Simulation summary

| crystal | space group | functional | result |
|---|---|---|---|
| LiCe2MnS5 | Cmc21 | r²SCAN | theoretical energy gap 0.0 eV |
| Ca2MgSe3 | Immm | r²SCAN | first-order pressure coefficient of the electronic gap -40.8 meV/GPa; theoretical volume deformation potential of the band gap aV 2.26 eV; theoretical aV (lowest direct gap) -4.30 eV; B 55.4 GPa |